Computed values

1. Ag2Cu3(100) surface (space group P4/nmm), 11.5 Å slab: r2SCAN (remark: doubtful) density of states within about 0.2 eV of the Fermi level 0.255 states/eV per atom
2. Mg3Y2Cu (space group R-3m), V_Cu^0, 24-atom supercell: r2SCAN mean outward shift of the defect site's first shell of neighbours -0.005 Å, largest shift of a host atom 0.132 Å
3. HfFeGe(001) surface (space group P4/nmm), 6.2 Å slab: r2SCAN ionization energy 3.50 eV
4. AuCu2GaTe4 (space group I-42m), Si_Ga, substituted fraction x = 1/4: MACE-MPA-0 (machine-learned potential) substitution energy 0.63 eV